First-principles data

At the r2SCAN ΔSCF level, S on O's site next to Sn on Hf's site in monoclinic HfO2 (P21/c) (charge -2, on the O site with 3 Hf at 2.04 to 2.14 Å, atom: S with 4 Hf at 2.38 to 3.13 Å, 1 Sn at 2.65 Å and 8 O at 2.65 to 3.04 Å, part of the defect) (remark: such values missed their lab check, which had only other elements) shows a ΔE_B(S 2p) relative to S_O (q = 0) of -0.53 eV, an initial-state component of the S 2p XPS chemical shift, referenced to sulfur substituting for oxygen in the 0 charge state of -0.37 eV and a final-state relaxation contribution to the S 2p BE shift (reference: S on the O sublattice at charge 0) of -0.16 eV.